Computed values

[HSE06 on r2SCAN geometries] non-crystalline InGaZnO4 formed by cooling at 270 kelvin per picosecond, Ga atom (bonded to 4 O; to 5 O without the defect; 2.28 Å from the defect) at an O vacancy (charge +2; the missing O was bonded to 1 In, 2 Ga and 1 Zn; nearest metals Ga at 2.1 Å, In at 2.2 Å, Ga at 2.3 Å, Zn at 2.4 Å and Ga at 3.6 Å) (remark: such values missed their lab check; a learned potential made the glass; the sign means little, as η is near 1): gallium-71 quadrupolar coupling C_Q = 18.1 MHz
[transition-state theory on RPBE//r2SCAN+rVV10] noncrystalline SiO2 surface with 4.1 OH per 100 Å², etch step (*O)3SiF + H2(g) → (*O)2SiHF + *OH (H2 breaking the Si-O back bond), at the Si atom initially bonded to one F (1.58 Å) and three O (1.60, 1.61, 1.63 Å), 1.63 Å bond cleaved, 1.45 nm² surface cell (remark: r2SCAN+rVV10 missed its lab check on barriers; one patch of a glass that a learned potential made; one site of one small amorphous model; the reference surface relaxed to a lower form; the surface is metastable, as it has a lower form): common logarithm of the rate in s⁻¹ per empty site for crossing the barrier from the gas at 1 Torr and 25 °C = -38.7, common logarithm of the rate in s⁻¹ per empty site for crossing the barrier from the gas at 1 Torr and 250 °C = -20.5, common logarithm of the rate in s⁻¹ per empty site for crossing the barrier from the gas at 1 Torr and 600 °C = -10.8